Simulation summary

1. amorphous Ga-Zn oxide (Ga:Zn = 1:5), Zn atom (bonded to 4 O at 1.89 to 2.13 Å) (the higher in coupling of 2 such), defect-free, quenched sample 1: r2SCAN (remark: such values missed their lab check; a learned potential made the glass) C_Q (e²qQ/h) of ⁶⁷Zn 34.4 MHz, EFG tensor asymmetry 0.10
2. bismuth-doped ZrO<sub>2</sub> in the polar Pca2_1 phase, Bi on 12.5% of cation sites with compensating V_O on 3.12% of O sites, fully relaxed, one Zr<sub>28</sub>Bi<sub>4</sub>O<sub>62</sub> special quasirandom structure (SQS), single-domain, x_1 along the long axis and x_3 along P, with P referenced to fluorite: r2SCAN+rVV10 (remark: not checked against measurements) e33 -1.85 C/m2, e31 -1.84 C/m2, e32 -2.09 C/m2, e15 -0.48 C/m2, e24 0.69 C/m2
3. Al-for-Mo substitution in amorphous MoN, site average: r2SCAN (remark: a learned potential made the glass) net atomic charge of Al from Bader analysis 2.38 e, QTAIM atomic volume of Al 4.2 Å³, magnetic moment of Al 0.0 μ_B, nearest-neighbor distance of Al 1.88 Å
4. amorphous InGaZnO_x (In/Ga/Zn molar ratio 3/2/1), Ga atom (bonded to 5 O; to 6 O without the defect; 2.37 Å from the defect) at an O vacancy holding one H (charge +1; as H on metal; the missing O was bonded to 2 In and 2 Ga; nearest metals In at 2.0 Å, Ga at 2.3 Å, In at 2.3 Å, Ga at 2.4 Å and In at 2.9 Å): r2SCAN (remark: such values missed their lab check; a learned potential made the glass) quadrupole interaction constant C_Q of the ⁷¹Ga nucleus -9.4 MHz, EFG tensor asymmetry 0.29
5. Re<sub>2</sub>C [P6<sub>3</sub>/mmc, #194]: HSE06 (remark: not checked against measurements) combined area of the spin-up and spin-down Fermi surfaces 27.3 Å⁻², Fermi velocity averaged over the Fermi surface 9.81 ×10⁵ m/s, Fermi-level DOS per atom 0.200 states/(eV atom)
6. InGaZnO<sub>4</sub> (amorphous, quench rate = 3 K/ps), In atom (neighbours O at 2.08, 2.14, 2.15, 2.22, 2.24 and 2.30 Å; nearest metal Zn at 2.92 Å; 4.73 Å from the defect) at an O vacancy (charge +1; the missing O was bonded to 1 Ga and 2 Zn; nearest metals Ga at 1.8 Å, Zn at 2.1 Å, Zn at 2.1 Å, Zn at 3.2 Å and Zn at 3.5 Å): r2SCAN (remark: not checked against measurements; a learned potential made the glass; this method's Ga and In couplings were 30 to 70% too small in two measured radicals; the isotropic part lacks core polarization; this form is never the stable one in HSE06) isotropic hyperfine interaction with the indium-115 nucleus 89.8 MHz, ¹¹⁵In hyperfine interaction along the principal axis of weakest coupling 88.8 MHz, intermediate-magnitude principal value of the ¹¹⁵In hyperfine tensor 89.4 MHz, principal ¹¹⁵In hyperfine coupling constant of greatest magnitude 91.2 MHz
7. amorphous InGaZnO_x (In/Ga/Zn molar ratio 10/1/1), O atom (bonded to 3 In; 3.63 Å from the defect) at an O vacancy (charge +2; the missing O was bonded to 3 In; nearest metals In at 2.3 Å, In at 2.5 Å, In at 3.0 Å, In at 3.2 Å and In at 3.5 Å): r2SCAN (remark: such values missed their lab check; a learned potential made the glass) ¹⁷O quadrupole coupling constant (C_Q) 4.84 MHz, EFG tensor asymmetry 0.16
8. Σ33 (714)[11-2] symmetric tilt grain boundary in CsCl-type RuAl: PBEsol + Landauer transport (remark: the same calculation in r2SCAN missed its lab check on pure metals' clean boundaries; its magnetic state is unsure) spin-up specific resistance 2.05 fΩ m², spin-down RA product 2.05 fΩ m²
9. clean Mo(110), surface Mo atom (bonded to 10 Mo, and to O of the adsorbate; 0.1 Å above the adsorbate-free surface's top heavy atom; one of 2 alike) beside intact adsorbed EtOH, adsorption density 0.89 nm⁻²: r2SCAN+rVV10 minimum Mo–Mo bond length 2.67 Å, maximum Mo–Mo bond length 3.18 Å, r(Mo_surf–O_ads) 2.39 Å
10. bare Rh(111), surface Rh atom (bonded to 9 Rh, and to Cl of the adsorbate; level with the adsorbate-free surface's top heavy atom; one of 3 alike) beside adsorbed atomic Cl, coverage 1.01 per nm²: r2SCAN ΔSCF on r2SCAN+rVV10 geometries binding energy of the Rh 3d5/2 photoemission line (zero at the Fermi level, calibrated using one measured line) 306.88 eV, binding energy offset of the rhodium 3d5/2 photoemission peak from the substrate's own peak -0.34 eV, initial-state part of BE(Rh 3d5/2) − BE(substrate Rh 3d5/2) -0.40 eV, Rh 3d5/2 XPS shift due to final-state effects, measured from the substrate's own peak 0.06 eV
11. NH<sub>2</sub>/H-terminated Si(100)-(2×1) (one of each per dimer, all NH<sub>2</sub> on the same side of the dimer row), band of the antisymmetric N-H stretch of NH2 bonded to Si (the higher in wavenumber of 2 such; one mode per cell) at the reacting site after the step N-H* + MoO2Cl2 → N-MoO2Cl* + HCl, in-plane cell area of 1.2 nm²: PBEsol (remark: the product may have lower forms) harmonic frequency ω 3516 cm⁻¹
12. OH-terminated α-quartz SiO<sub>2</sub>(0001) (9.7 geminal OH per nm²) after uptake of 0.7 HCl per nm², reaction HCl(g) → HCl(surface, split or whole), surface area of 1.44 nm² per cell: HSE06//r2SCAN+rVV10 (remark: not checked against measurements) mean differential reaction energy over the range from zero to this coverage -0.17 eV
13. Ge at the Σ3 (111)[1-10] symmetric tilt grain boundary in fcc Cu, one solute atom per 0.66 nm²: r2SCAN (remark: this method missed its lab check) segregation energy at the preferred site with respect to the substitutional position in bulk Cu (negative = exothermic) -0.01 eV
14. gaseous BMeCl, name: chloro(methyl)boron: B2GP-PLYP-D3(BJ)//ωB97X-D3(BJ) adiabatic ionization energy 6.64 eV
15. beryllium- and silicon-codoped wurtzite AlN, with 12.5% and 12.5% of cation sites occupied, respectively, 0 GPa, one Al<sub>36</sub>Be<sub>6</sub>Si<sub>6</sub>N<sub>48</sub> quasirandom supercell, lowest of the unconstrained ferroelectric switching paths found, 48 formula units: PBEsol (remark: not checked against measurements) ferroelectric switching energy barrier 76.0 meV per formula unit
16. WH* → W* + H* on W(110): harmonic transition-state theory on rev-vdW-DF2 (remark: this method missed its lab check on barriers) lg(k<sub>fwd</sub>/s⁻¹) at 200 °C 11.9, lg(k<sub>fwd</sub>/s⁻¹) at 300 °C 12.1, lg(k<sub>fwd</sub>/s⁻¹) at 400 °C 12.3, lg(k<sub>rev</sub>/s⁻¹) at 300 °C, site-normalised, unit coverages 10.0